At the r2SCAN level, TbScB4 (P6/mmm) shows a ΔHf of -0.75 eV per atom. At the Boltzmann equation in r2SCAN level, CaPt3O6 (C2/m) shows a wave-like tunneling fraction of the lattice thermal conductivity at 300 K from the Boltzmann transport equation with r2SCAN of 0.83 %, a κL,max/κL,min at 300 K (r2SCAN, BTE) of 4.41, a lattice thermal conductivity along the least conductive direction at 300 K (BTE, r2SCAN) of 6.26 W/(m·K), a mean relative spectral width of the phonon modes at 300 K from Boltzmann transport theory at the r²SCAN level of 0.83 % and a lattice thermal conductivity (κxx + κyy + κzz)/3 at 300 K (r2SCAN, BTE) of 18.99 W/(m·K). According to r2SCAN, LaSiBO5 (P31) has a ΔHf of -3.25 eV per atom. At the Boltzmann equation in PET-MAD, on a structure that the potential relaxed and DFT didn't level, ThCu2P2 (P-3m1) (temperature: 300) shows a mean lattice thermal conductivity κL at 300 K (BTE, machine learning potential) of 4.97 W/(m·K), a κph at 300 K along the most thermally conductive direction, from the BTE using a machine learning potential (MLP) of 6.65 W/(m·K), a min. principal κL (300 K, BTE, MLIP) of 1.62 W/(m·K), a ratio of maximum to minimum directional lattice thermal conductivity at 300 K from the Boltzmann transport equation with a machine learning interatomic potential of 4.09, a κL,avg (300 K, isotopically pure, BTE, MLIP) of 5.00 W/(m·K) and a phonon ⟨Γ/ω⟩ at 300 K (MLIP, BTE) of 1.80 %.